Simulation summary

According to DFT (r2SCAN), Zn3Ge3P3SbAs2 (Cm) has a volume of 22.3 Å³ per atom. At the DFT (r2SCAN) level, Sr4SbAs (Cmcm) shows a volume of 35.4 Å³ per atom.